First-principles data

According to LDA, Sb6Se6Te2S in Cm, No. 8 (remark: doubtful: it includes the strain energy of another functional's geometry) has an energy of mixing from Sb2Se2Te and Sb2Se2S in the R3m structure of 3.283 meV/atom.